| Crystal | Symmetry | System | Functional | Result |
|---|---|---|---|---|
| Fe₃(P₂O₇)₂ | No. 14 | - | r2SCAN+U | shear modulus 53 GPa; Young's modulus 130 GPa |
| Na2Pt3Al9 | Cmcm | (111) surface | r²SCAN | surface energy 1.21 J/m2 |